Q: What does PBEsol on HSE06 geometries give for P on Si's site in β-Si3N4 (P63/m) (charge 0, spin 1/2, about C1 symmetry) (remark: this charge is never the stable one)?
A: The net spin on all the N atoms is 0.38 electrons, the net spin on all the P atoms is 0.35 electrons and the net spin on all the Si atoms is 0.27 electrons.

Task: estimate the r²SCAN on HSE06 geometries result for a vacancy of O next to a vacancy of O in Si2N2O (Cmc21) (charge -1, spin 1/2, about Cs symmetry).
Answer: net spin on all the N atoms 0.27 electrons, net spin on all the O atoms 0.03 electrons and net spin on all the Si atoms 0.70 electrons

Task: estimate the r²SCAN on HSE06 geometries result for interstitial N in monoclinic ZrO2 (P21/c) (charge 0, spin 1/2, about C1 symmetry) (remark: this charge is never the stable one).
Answer: net spin on all the N atoms 0.68 electrons, net spin on all the O atoms 0.33 electrons and net spin on all the Zr atoms -0.01 electrons

Task: estimate the HSE06 result for O-site N in rutile SnO$_2$ (P4$_2$/mnm) (+3 charge state, S = 1, near-C1 symmetry) (remark: this charge is never the stable one).
Answer: net spin on all the N atoms 1.25 electrons, net spin on all the O atoms 0.70 electrons and net spin on all the Sn atoms 0.05 electrons

Task: estimate the r²SCAN on HSE06 geometries result for the complex formed by a substitutional Sb impurity and the N interstitial in Si (spin-1/2 center with charge +1, near-Cs symmetry) (remark: sensitive to the k-mesh).
Answer: net spin on all the N atoms 0.02 electrons, net spin on all the Sb atoms 0.04 electrons and net spin on all the Si atoms 0.94 electrons

Q: What does r²SCAN on HSE06 geometries give for the complex formed by O-site N and an O-site vacancy in ZnO (spin-1/2 center with charge +2, near-Cs symmetry)?
A: The net spin on all the N atoms is 0.59 electrons, the net spin on all the O atoms is 0.26 electrons and the net spin on all the Zn atoms is 0.16 electrons.

Q: What does HSE06 give for O-site N in α-quartz SiO$_2$ (P3$_2$21) (0 charge state, S = 1/2, symmetry close to C1)?
A: The net spin on all the N atoms is 0.88 electrons, the net spin on all the O atoms is 0.10 electrons and the net spin on all the Si atoms is 0.02 electrons.

Q: What does DD-PBE0 on HSE06 geometries give for O-site N in cubic Y$_2$O$_3$ (+2 charge state, S = 1/2, symmetry close to C1)?
A: The net spin on all the N atoms is 0.71 electrons, the net spin on all the O atoms is 0.26 electrons and the net spin on all the Y atoms is 0.04 electrons.